First-principles data

Calculations on PdCu7 (Fm-3m) with PET-OMat-S (machine-learned potential) yield a lowest zone-center optical phonon frequency (negative if imaginary) of 98.15 cm⁻¹.
With PET-OMat-S (machine-learned potential), we obtain for rhombohedral Ge<sub>8</sub>S<sub>3</sub>SeTe<sub>4</sub> (R-3m) a lowest zone-center optical phonon frequency (negative if imaginary) of -119.5 cm⁻¹.
Calculations on cubic intermetallic TiRh<sub>7</sub> (Fm-3m) with HSE yield a lowest zone-center optical phonon frequency (negative if imaginary) of 124.3 cm⁻¹.
Calculations on triclinic RbSbCl<sub>3</sub>F (P1) with GGA-PBEsol yield a lowest zone-center optical phonon frequency (negative if imaginary) of 39.39 cm⁻¹, an ε<sub>∞</sub> (isotropic average) of 2.987 and a polarization-averaged long-wavelength refractive index of 1.728.
With CHGNet 0.3.0 (machine-learned potential), we obtain for tetragonal intermetallic Ta<sub>2</sub>Pd (P4/nmm) (under an applied pressure of 2 GPa) a lowest zone-center optical phonon frequency (negative if imaginary) of 60.58 cm⁻¹.
With GGA-PBEsol, we obtain for BaGeAs2O8 (C2/m) (+1% biaxial strain in the (001) plane, other dimensions held) a lowest zone-center optical phonon frequency (negative if imaginary) of 47.82 cm⁻¹.
With BEEF-vdW, we obtain for monoclinic cesium rubidium potassium iodide (CsRbK<sub>2</sub>I<sub>4</sub>) (P2/m) a lowest zone-center optical phonon frequency (negative if imaginary) of 25.52 cm⁻¹.
Calculations on rhombohedral SbAlPAs (R3m) with r²SCAN yield a lowest zone-center optical phonon frequency (negative if imaginary) of -32.63 cm⁻¹.
With r²SCAN, we obtain for rhombohedral In<sub>4</sub>Ga<sub>3</sub>Sb<sub>2</sub>As<sub>5</sub> (R3m) a lowest zone-center optical phonon frequency (negative if imaginary) of 26.37 cm⁻¹, a lattice thermal conductivity at 300 K, averaged over x, y and z of 14.21 W/mK, a phonon thermal conductivity κ<sub>ph</sub> in the plane normal to c at 300 K of 15.59 W/mK, a lattice contribution to the c-axis thermal conductivity at 300 K of 11.45 W/mK and a mean κ<sub>lat</sub> of the monoisotopic crystal at T = 300 K of 14.30 W/mK.
Calculations on tetragonal intermetallic TiNiPt<sub>5</sub> (P4/mmm) with GGA-PBEsol yield a lowest zone-center optical phonon frequency (negative if imaginary) of 76.25 cm⁻¹.
With PET-OMat-S (machine-learned potential), we obtain for cubic CoPSe (P2<sub>1</sub>3) (at the lattice parameters of RhPSe) a lowest zone-center optical phonon frequency (negative if imaginary) of 137.7 cm⁻¹.
With PET-OMAD-S (machine-learned potential), we obtain for tetragonal Al<sub>4</sub>NPAs<sub>2</sub> (P-4m2) a lowest zone-center optical phonon frequency (negative if imaginary) of 82.86 cm⁻¹, a lattice thermal conductivity at 300 K, averaged over x, y and z of 17.17 W/mK, a phonon thermal conductivity κ<sub>ph</sub> in the plane normal to c at 300 K of 19.35 W/mK, a lattice contribution to the c-axis thermal conductivity at 300 K of 12.82 W/mK and a mean κ<sub>lat</sub> of the monoisotopic crystal at T = 300 K of 17.18 W/mK.
Calculations on tetragonal rubidium sodium magnesium arsenide (RbNaMg<sub>2</sub>As<sub>2</sub>) (P4mm) with r2SCAN+D4 yield a lowest zone-center optical phonon frequency (negative if imaginary) of 77.06 cm⁻¹, an ε<sub>∞</sub> (isotropic average) of 6.290 and a polarization-averaged long-wavelength refractive index of 2.508.
Calculations on monoclinic MnSbO<sub>2</sub>I (P2<sub>1</sub>/m) with GGA-PBEsol (remark: not the ground state) yield a lowest zone-center optical phonon frequency (negative if imaginary) of 50.71 cm⁻¹.
With GGA-PBEsol, we obtain for PtCu3Al4 (P4/mmm) a lowest zone-center optical phonon frequency (negative if imaginary) of 74.53 cm⁻¹.
With r2SCAN+D3(BJ), we obtain for hexagonal ordered W<sub>0.25</sub>Mo<sub>0.75</sub>S<sub>2</sub> (P-6m2) (under +2.25% shear between [1-100] and [0001]) a lowest zone-center optical phonon frequency (negative if imaginary) of 17.14 cm⁻¹.